{"formula": "Bi₄Te₄SO", "sg": "P2/m, no. 10", "xc": "rev-vdW-DF2", "remark": "doubtful: the gap is so narrow that the bands may be inverted", "hole mass (harmonic mean over directions) [m_e]": 0.097}
{"formula": "Tl₂HgBr₄", "sg": "C2/m, no. 12", "xc": "TASK", "remark": "doubtful", "hole mass (harmonic mean over directions) [m_e]": 1.502}
{"formula": "ScInN₂", "sg": "Pmma, no. 51", "xc": "DFT (PBEsol)", "remark": "doubtful", "hole mass (harmonic mean over directions) [m_e]": 0.518}
{"formula": "PbSn₃SeS₃", "sg": "Cm, no. 8", "xc": "r2SCAN+rVV10", "hole mass (harmonic mean over directions) [m_e]": 0.180, "energy of mixing from PbSn3S4 and PbSn3Se4 in the Pm structure [meV/atom]": 3.234}
{"formula": "In₂ZrBr₆", "sg": "R3̄, no. 148", "xc": "r2SCAN+rVV10", "remark": "doubtful", "hole mass (harmonic mean over directions) [m_e]": 0.966}
{"formula": "Zn₂SeTe", "sg": "Cm, no. 8", "xc": "DFT (r2SCAN)", "hole mass (harmonic mean over directions) [m_e]": 0.257}
{"formula": "LuMoN₃", "sg": "R3c, no. 161", "xc": "DFT-LDA", "remark": "doubtful", "hole mass (harmonic mean over directions) [m_e]": 1.784}
{"formula": "Pb2SnSeTe2", "sg": "P3m1", "xc": "DFT (r2SCAN)", "remark": "doubtful", "hole mass (harmonic mean over directions) [m_e]": 0.096}
{"formula": "NaLiCaBr₄", "sg": "Cm, no. 8", "xc": "DFT (PBEsol)", "hole mass (harmonic mean over directions) [m_e]": 2.498, "shear modulus (Hill average) [GPa]": 6.43, "Young's modulus (Hill average) [GPa]": 16.83, "highest zone-centre vibration of the computed cell [cm⁻¹]": 265.2, "energy of mixing from Li2CaBr4 and Na2CaBr4 in the C2/m structure [meV/atom]": 8.523, "Poisson's ratio (Hill average)": 0.309}
{"formula": "LaY₂Ga₃N₆", "sg": "C2, no. 5", "xc": "DFT (PBEsol)", "remark": "doubtful", "hole mass (harmonic mean over directions) [m_e]": 1.734}
{"formula": "K₂Li₂PbO₄", "sg": "C2/m, no. 12", "xc": "vdW-DF-cx", "hole mass (harmonic mean over directions) [m_e]": 2.884}
{"formula": "Ca₂SCl₂", "sg": "P3̄m1, no. 164", "xc": "GAM", "hole mass (harmonic mean over directions) [m_e]": 1.127}
{"formula": "CuAlTe₂", "sg": "Pm, no. 6", "xc": "r2SCAN+D3(BJ)", "hole mass (harmonic mean over directions) [m_e]": 0.352}
{"formula": "Mg₂ZnV₂O₈", "sg": "C2/m, no. 12", "xc": "r2SCAN+D3(BJ)-ATM", "hole mass (harmonic mean over directions) [m_e]": 1.589, "highest zone-centre vibration of the computed cell [cm⁻¹]": 874.5, "energy of mixing from Mg3V2O8 and Zn3V2O8 in the R-3m structure [meV/atom]": -1.687}
{"formula": "Sr2MgBiP", "sg": "Cmc21", "xc": "rMGGAC", "hole mass (harmonic mean over directions) [m_e]": 0.428}
{"formula": "Sn₂PtSe₆", "sg": "R3̄, no. 148", "case": "sheet, 2 layers", "xc": "DFT-LDA", "hole mass (harmonic mean over directions) [m_e]": 1.224}
{"formula": "HgGaAlS₃Se", "sg": "P1, no. 1", "xc": "DFT (r2SCAN)", "hole mass (harmonic mean over directions) [m_e]": 0.479}
{"formula": "Mg₂ZnCd₂O₅", "sg": "Cm, no. 8", "xc": "DFT (PBEsol)", "remark": "doubtful", "hole mass (harmonic mean over directions) [m_e]": 0.629}
{"formula": "Al₆P₅Sb", "sg": "C2, no. 5", "xc": "r2SCAN+D3(BJ)", "remark": "doubtful", "hole mass (harmonic mean over directions) [m_e]": 0.346}
{"formula": "FrNa₂LiCu₂P₂", "sg": "C2/m, no. 12", "xc": "DFT (PBEsol)", "hole mass (harmonic mean over directions) [m_e]": 0.450}
{"formula": "Sr₂CdO₃", "sg": "Immm, no. 71", "xc": "hybrid DFT (HSE06)", "remark": "doubtful", "hole mass (harmonic mean over directions) [m_e]": 1.113}
{"formula": "AlGaS3", "sg": "Cc", "xc": "DFT-LDA", "hole mass (harmonic mean over directions) [m_e]": 0.737}
{"formula": "YTaO₄", "sg": "I4₁/amd, no. 141", "xc": "hybrid DFT (HSE06)", "remark": "doubtful", "hole mass (harmonic mean over directions) [m_e]": 4.877}
{"formula": "CaTlI3", "sg": "P21/m", "case": "sheet, 1 layer", "xc": "vdW-DF-cx", "hole mass (harmonic mean over directions) [m_e]": 0.853}
{"formula": "Ag₃Zn₆GaB₂O₁₂", "sg": "I222, no. 23", "xc": "GAM", "remark": "doubtful", "hole mass (harmonic mean over directions) [m_e]": 3.421}
{"formula": "K6ZnCdH10", "sg": "I-42m", "xc": "DFT (PBEsol)", "hole mass (harmonic mean over directions) [m_e]": 1.820, "shear modulus (Hill average) [GPa]": 12.22, "Young's modulus (Hill average) [GPa]": 29.76, "highest zone-centre vibration of the computed cell [cm⁻¹]": 1524, "energy of mixing from K3ZnH5 and K3CdH5 in the I4/mcm structure [meV/atom]": 1.688, "Poisson's ratio (Hill average)": 0.218}
{"formula": "Sr₄TaSbN₂O₆", "sg": "Amm2, no. 38", "xc": "DFT-LDA", "remark": "doubtful", "hole mass (harmonic mean over directions) [m_e]": 0.928}
{"formula": "WMo₂S₅Te", "sg": "Cm, no. 8", "case": "sheet, 1 layer", "xc": "HSE06+D3(BJ)", "remark": "doubtful", "hole mass (harmonic mean over directions) [m_e]": 0.506}
{"formula": "BaMnWO₆", "sg": "P312, no. 149", "xc": "TASK", "hole mass (harmonic mean over directions) [m_e]": 1.993, "largest spin moment on one atom [μB]": 3.080}
{"formula": "BeHg₃S₄", "sg": "Amm2, no. 38", "xc": "mBEEF", "hole mass (harmonic mean over directions) [m_e]": 0.256}
{"formula": "CsBeBr3", "sg": "Cmc21", "xc": "DFT (r2SCAN)", "hole mass (harmonic mean over directions) [m_e]": 1.724}
{"formula": "K3NaAg2SbBi", "sg": "Pm", "xc": "DFT (PBEsol)", "hole mass (harmonic mean over directions) [m_e]": 0.993, "shear modulus (Hill average) [GPa]": 9.47, "Young's modulus (Hill average) [GPa]": 24.44, "highest zone-centre vibration of the computed cell [cm⁻¹]": 189.9, "energy of mixing from Na4Ag2SbBi and K4Ag2SbBi in the Amm2 structure [meV/atom]": 11.24, "Poisson's ratio (Hill average)": 0.290}